Computed values

| crystal | system | method | remark | result |
|---|---|---|---|---|
| layer of atomic H on the Ru(0001) surface | 15.7 H atoms/nm² | rev-vdW-DF2 | this method missed its lab check on pure metals | mean adsorption energy per H atom (H taken from gaseous ½ H2, negative if exothermic) -0.55 eV |
| interstitial O in non-crystalline InGaZnO4 | at a site where it rests at charge 0 as a peroxide ion, with O bonded to Zn at 1.95 Å, Zn at 2.06 Å, and O bonded to Ga at 1.90 Å, In at 2.32 Å | r2SCAN meta-GGA | a learned potential made the glass; not checked against measurements, and a related check on crystals missed; one site in one model | transition level ε(0/-2) measured from the VBM 0.74 eV |
| the reaction SiBr3N(CH3)2* → SiBr2N(CH3)2* + Br* on Si-terminated C49-TiSi2(021) (axes a < c < b) | - | RPBE//rev-vdW-DF2 | not checked against measurements | reaction energy relative to isolated adsorbed species, without coadsorbate interactions -0.75 eV |
| an isolated pair of neutral As and Y atoms | lowest electronic state found, relative to the separate atoms | scalar-relativistic MP2 | not checked against measurements | pair interaction energy at an interatomic distance of 0.4 Å 3854.2 eV; pair interaction energy at an interatomic distance of 0.45 Å 2757.1 eV; pair interaction energy at an interatomic distance of 0.5 Å 2043.5 eV; pair interaction energy at an interatomic distance of 0.6 Å 1112.0 eV; pair interaction energy at an interatomic distance of 0.7 Å 626.0 eV; pair interaction energy at an interatomic distance of 0.8 Å 379.2 eV |